{"compound": "hydroxylated rutile SnO2(110) slab, 4.7 terminal OH and 4.7 μ-OH per nm²", "system": "surface O atom (bonded to Sn, and to Sn of the adsorbate; 0.1 Å above the adsorbate-free surface's top heavy atom) beside the adsorbed product of the step O-H* + O-Sn(NMe2)3* → (O)2Sn(NMe2)2* + HNMe2 (earlier: Sn(NMe2)4 binds at O-H and loses NMe2 as HNMe2), coverage 0.78 per nm²", "method": "r2SCAN+rVV10", "remark": "the product may have lower forms", "bonded O–Sn distance [angstrom]": 2.02, "bond length between surface O and adsorbate Sn [angstrom]": 1.93}